First-principles data

Calculations on a defect pair of N substituting for C and antisite Si on the C sublattice (NC–SiC) in 4H-SiC (4H structure, net charge -1, on one carbon site having 4 silicon atoms 1.89 Å away and another having 4 between 1.88 and 1.90 Å away) with r2SCAN (remark: such values missed their lab check; the frozen core may make Si's shifts 10 to 20% too large) yield an initial-state Si 2p binding-energy shift from the perfect crystal (one atom 4.0 Å from the defect's centre) of -0.48 eV and an initial-state Si 2p binding-energy shift from the perfect crystal (one atom 4.3 Å from the defect's centre) of -0.29 eV.